Task: estimate the DFT-PBEsol result for diffusion of the pair of substitutional Ge and a vacancy on Si sites along the Σ5 (310)[001] symmetric tilt grain boundary in diamond-cubic Si (charge 0) (remark: not checked against measurements; not relaxed in its magnetic state).
Answer: segregation energy relative to the same defect in bulk Si (negative = favorable) -1.37 eV